When CoC4N2H4Br2 (space group Cmmm, no. 65) is calculated with PBEsol+DMFT, the highest long-lived on-site d-electron moment in the paramagnetic (PM) phase is 2.843 Bohr magnetons and the largest unscreened (instantaneous) d-shell local moment is 2.879 Bohr magnetons.

We ran r2SCAN on AgGaTi (space group P63/mmc, no. 194) and found that its bulk modulus B is 123 GPa.